## Te2 Tl2 Zn1 [Ibam, #72]
r2SCAN+rVV10 results
volume per atom: 33 Å3/atom

## Ba2 Pt4 S2 Sb5 Sc5 [I-4m2, #119]
r2SCAN results
volume per atom: 24 Å3/atom

## LiScZr15O31 [P1]
r2SCAN results
volume per atom: 12 Å3/atom

## Pb3 Sc4 [I-43d, #220]
r2SCAN results
volume per atom: 25 Å3/atom

## ZnAl2Te2Se2 [C2]
r2SCAN+rVV10 results
volume per atom: 27 Å3/atom

## Mg3 O8 V2 [Cmce, #64]
HSE06 results
volume per atom: 11 Å3/atom

## Na2Cu2MgZnTe4 [P21/m]
r2SCAN results
volume per atom: 26 Å3/atom

## Ag5 Mn1 Sb2 [Pmm2, #25]
r2SCAN results
volume per atom: 19 Å3/atom

## As1 Ca1 Sn1 [P4/nmm, #129]
PBEsol results
volume per atom: 26 Å3/atom

## Hf1 Mg1 N3 Sc1 [Imm2, #44]
r2SCAN results
volume per atom: 11 Å3/atom

## PbFe7(SO4)8(OH)7·H2O [P1, #1]
r2SCAN+U+rVV10 results
volume per atom: 11 Å3/atom

## Mg1 O3 Sn1 [Ibca, #73]
HSE06 results
volume per atom: 11 Å3/atom

## Ge3 Sc3 Ti2 [Cmcm, #63]
r2SCAN results
volume per atom: 19 Å3/atom

## Au1 Cu7 Gd1 La23 O48 [P1, #1]
r2SCAN+U results
volume per atom: 15 Å3/atom

## C5 Hf2 Nb5 [P-1, #2]
r2SCAN results
volume per atom: 13 Å3/atom

## spinel CdAl2O4 [Fd-3m]
r2SCAN results
volume per atom: 10 Å3/atom